Computed values

| Formula | Space group | expt. | Theory | Result |
|---|---|---|---|---|
| Ba4Fe3Cr(SO4)8 | P-1 | - | r2SCAN+U | volumetric mass density 3.87 g/cm³; formation energy ΔEcp relative to the most competing phases 35 meV atom⁻¹ |
| BaMn4O8 | No. 87 | BaMn4O8 (hollandite): density = 4.9 g/cm³ | DFT (r2SCAN) | volumetric mass density 5.68 g/cm³; formation energy ΔEcp relative to the most competing phases 61 meV atom⁻¹; E_coh 5.13 eV/atom; total DOS at the Fermi energy 0.20 per eV per atom |